Calculated properties

Compound, Case, Theory, Remark, Result
amorphous InGaZnO₄ quenched at 3 K/ps, "Zn atom (neighbours O at 1.87, 1.89 and 1.97 Å; nearest metal Ga at 2.95 Å; 2.3 Å from the defect) at an O vacancy (charge +2; the missing O was bonded to 1 In, 1 Ga and 1 Zn; nearest metals Zn at 2.3 Å, Zn at 2.8 Å, Ga at 3.0 Å, Ga at 3.0 Å and In at 3.2 Å)", r2SCAN, such values missed their lab check; a learned potential made the glass, ⁶⁷Zn C_Q 54.8 MHz; quadrupole asymmetry parameter η 0.34
amorphous In-Zn oxide (In:Zn = 1:5), "Zn atom (bonded to 4 O; 2.61 Å from the defect) at interstitial H (charge -1; as H on metal; nearest metals Zn at 1.7 Å, Zn at 1.9 Å, Zn at 2.3 Å, Zn at 2.6 Å and Zn at 3.1 Å)", r2SCAN, such values missed their lab check; a learned potential made the glass; usually not the lowest form at this charge, ⁶⁷Zn C_Q -25.1 MHz; quadrupole asymmetry parameter η 0.37
"amorphous mixed oxide of indium, gallium and zinc in the atomic proportions 1:3:2", "Zn atom (bonded to 4 O; 3.38 Å from the defect) at an O vacancy holding one H (charge +1; as H on metal; the missing O was bonded to 1 In and 2 Ga; nearest metals Ga at 1.9 Å, Ga at 1.9 Å, In at 2.7 Å, Zn at 3.4 Å and In at 3.5 Å)", r2SCAN, such values missed their lab check; a learned potential made the glass, ⁶⁷Zn C_Q 17.6 MHz; quadrupole asymmetry parameter η 0.51
amorphous Ga-Zn oxide (Ga:Zn = 1:1), "Zn atom (bonded to 4 O; 3.19 Å from the defect) at interstitial H (charge +1; as a hydroxyl; nearest metals Zn at 2.4 Å, Zn at 2.4 Å, Zn at 2.5 Å, Ga at 2.6 Å and Ga at 2.7 Å)", LAK on r2SCAN geometries, such values missed their lab check; a learned potential made the glass; includes a lasting rearrangement of the glass, ⁶⁷Zn C_Q 25.8 MHz
amorphous oxide of In and Zn in the atomic ratio 1:3, "Zn atom (bonded to 4 O; 3.98 Å from the defect) at an O vacancy (charge 0; the missing O was bonded to 1 In and 3 Zn; nearest metals In at 1.7 Å, Zn at 1.8 Å, Zn at 1.9 Å, Zn at 2.3 Å and Zn at 3.4 Å)", r2SCAN, such values missed their lab check; a learned potential made the glass, ⁶⁷Zn C_Q 12.3 MHz; quadrupole asymmetry parameter η 0.67
"amorphous mixed oxide of indium, gallium and zinc in the atomic proportions 1:2:1", "Zn atom (bonded to 4 O; to 5 O without the defect; 2.53 Å from the defect) at an O vacancy holding one H (charge -1; as H on metal; the missing O was bonded to 1 In, 1 Ga and 1 Zn; nearest metals Ga at 1.7 Å, In at 2.1 Å, Zn at 2.5 Å, Ga at 2.9 Å and Ga at 3.1 Å)", LAK on r2SCAN geometries, "such values missed their lab check; a learned potential made the glass; it may ionize in a larger cell; metals trap two of the electrons, and in HSE06 such forms are almost never as stable as charge +1", ⁶⁷Zn C_Q -32.0 MHz
"amorphous mixed oxide of indium, gallium and zinc in the atomic proportions 2:1:1", "Zn atom (bonded to 4 O; 3.66 Å from the defect) at an O vacancy holding one H (charge +1; as H on metal; the missing O was bonded to 3 In and 1 Zn; nearest metals Zn at 1.9 Å, In at 2.1 Å, In at 2.5 Å, In at 2.6 Å and Zn at 3.5 Å)", LAK on r2SCAN geometries, such values missed their lab check; a learned potential made the glass, ⁶⁷Zn C_Q -9.1 MHz
"amorphous mixed oxide of indium, gallium and zinc in the atomic proportions 1:1:4", "Zn atom (bonded to 3 O; to 4 O without the defect; 1.73 Å from the defect) at an O vacancy (charge 0; the missing O was bonded to 1 Ga and 2 Zn; nearest metals Ga at 1.5 Å, Zn at 1.7 Å, Zn at 1.7 Å, Zn at 3.4 Å and Zn at 3.4 Å)", HSE06 on r2SCAN geometries, such values missed their lab check; a learned potential made the glass, ⁶⁷Zn C_Q 14.6 MHz
"amorphous mixed oxide of indium, gallium and zinc in the atomic proportions 2:1:2", "Zn atom (bonded to 4 O; 3.73 Å from the defect) at an O vacancy holding two H (charge +2; as one H on metal and a hydroxyl; the missing O was bonded to 3 In and 1 Ga; nearest metals Ga at 1.8 Å, In at 2.3 Å, In at 2.5 Å, In at 2.5 Å and Ga at 3.6 Å)", LAK on r2SCAN geometries, such values missed their lab check; a learned potential made the glass, ⁶⁷Zn C_Q 18.5 MHz
amorphous oxide of Ga and Zn in the atomic ratio 2:1, "Zn atom (bonded to 3 O; 2.58 Å from the defect) at interstitial H (charge -1; as a hydroxyl; nearest metals Zn at 2.6 Å, Zn at 2.6 Å, Zn at 2.6 Å, Zn at 2.7 Å and Zn at 2.7 Å)", r2SCAN, "such values missed their lab check; a learned potential made the glass; metals trap two of the electrons, and in HSE06 such forms are almost never as stable as charge +1; includes a lasting rearrangement of the glass", ⁶⁷Zn C_Q -21.2 MHz; quadrupole asymmetry parameter η 0.40
"amorphous mixed oxide of indium, gallium and zinc in the atomic proportions 1:1:2", "Zn atom (bonded to 4 O; 2.75 Å from the defect) at interstitial H (charge +1; as a hydroxyl; nearest metals In at 2.5 Å, Zn at 2.5 Å, In at 2.7 Å, In at 2.7 Å and Zn at 2.7 Å)", r2SCAN, such values missed their lab check; a learned potential made the glass, ⁶⁷Zn C_Q -22.3 MHz; quadrupole asymmetry parameter η 0.85
amorphous oxide of In and Zn in the atomic ratio 1:2, "Zn atom (bonded to 4 O at 1.92 to 2.11 Å) (the higher in coupling of 2 such), quenched structure 1, no defects", r2SCAN, such values missed their lab check; a learned potential made the glass, ⁶⁷Zn C_Q 17.4 MHz; quadrupole asymmetry parameter η 0.84